{"compound": "Hf2NiSb2", "space_group": "I-42d", "method": "r2SCAN+rVV10", "net moment [μB/atom]": 0.0}
{"compound": "CaNi3O6", "space_group": "P63/m", "method": "r2SCAN+U", "net moment [μB/atom]": 0.0}
{"compound": "CsCuUTeS2", "space_group": "Cmcm", "method": "r2SCAN+rVV10", "remark": "the magnetic order is undecided", "net moment [μB/atom]": 0.3}
{"compound": "Gd15MoO24", "space_group": "R-3", "method": "HSE06", "net moment [μB/atom]": 0.0}
{"compound": "W2C", "space_group": "P-31m", "method": "r2SCAN", "net moment [μB/atom]": 0.0}
{"compound": "cadmium oxyorthosilicate", "space_group": "P4/nmm", "method": "r2SCAN", "net moment [μB/atom]": 0.0}
{"compound": "RbBa2Sr2Ca2H5S4", "space_group": "C2/m", "method": "r2SCAN", "net moment [μB/atom]": 0.0}
{"compound": "MgAu2SnO4", "space_group": "C2/c", "method": "HSE06", "net moment [μB/atom]": 0.0}
{"compound": "Mg3In2AlP3Se2S", "space_group": "Pmn21", "method": "r2SCAN+rVV10", "net moment [μB/atom]": 0.0}
{"compound": "Ca2YHf3Sb6", "space_group": "C2/m", "method": "r2SCAN", "net moment [μB/atom]": 0.0}
{"compound": "mawsonite (Cu6Fe2SnS8)", "method": "r2SCAN", "net moment [μB/atom]": 0.0}
{"compound": "Ir4Ga3Ge4", "space_group": "R-3m", "method": "r2SCAN", "net moment [μB/atom]": 0.0}
{"compound": "Mg2Zn(CN2)3", "space_group": "R-3c", "method": "r2SCAN", "net moment [μB/atom]": 0.0}
{"compound": "Ca2Mo3O8", "space_group": "R3m", "method": "HSE06", "net moment [μB/atom]": 0.0}
{"compound": "Ti6Hg2O3", "space_group": "P-3m1", "method": "r2SCAN", "remark": "the magnetic order is undecided", "net moment [μB/atom]": 0.0}
{"compound": "ScZrNb18V18C38", "space_group": "R-3", "method": "r2SCAN", "net moment [μB/atom]": 0.0}
{"compound": "Ta2V4O9", "space_group": "P-3c1", "method": "HSE06", "net moment [μB/atom]": 0.0}
{"compound": "La2Al2Si2As", "space_group": "R-3m", "method": "r2SCAN+rVV10", "net moment [μB/atom]": 0.0}
{"compound": "Mg2MoO5", "space_group": "C2/m", "method": "r2SCAN", "net moment [μB/atom]": 0.0}
{"compound": "Ba3SnMo4O16", "space_group": "C2", "method": "r2SCAN", "net moment [μB/atom]": 0.0}
{"compound": "Ba3MgTiWO9", "space_group": "P63mc", "method": "r2SCAN", "net moment [μB/atom]": 0.0}
{"compound": "Zn3Al2S6", "space_group": "C2", "method": "r2SCAN", "net moment [μB/atom]": 0.0}
{"compound": "Ta4Rh9Pt7", "space_group": "P4/mmm", "method": "PBEsol", "net moment [μB/atom]": 0.0}
{"compound": "lithium metaantimonate", "space_group": "Pnna", "method": "r2SCAN+rVV10", "net moment [μB/atom]": 0.0}
{"compound": "iron monoxide", "space_group": "C2/m", "method": "r2SCAN", "remark": "the magnetic order is undecided", "net moment [μB/atom]": 0.0}
{"compound": "VCoSi", "space_group": "Pnma", "method": "r2SCAN", "net moment [μB/atom]": 0.0}
{"compound": "Ti4Pt15Bi", "space_group": "R-3m", "method": "r2SCAN", "net moment [μB/atom]": 0.0}
{"compound": "Ac4Co3MoO12", "space_group": "P21/c", "method": "r2SCAN+U", "net moment [μB/atom]": 0.0}
{"compound": "RhPt4", "space_group": "I4/m", "method": "r2SCAN", "net moment [μB/atom]": 0.5}
{"compound": "ABW-type CsFeSiO4", "method": "r2SCAN+U", "net moment [μB/atom]": 0.0}
{"compound": "Ta2Co3Ir3", "space_group": "Im-3m", "method": "r2SCAN", "net moment [μB/atom]": 0.3}
{"compound": "GdAg24AlRh6F48", "space_group": "P1", "method": "r2SCAN", "remark": "the magnetic order is undecided", "net moment [μB/atom]": 0.1}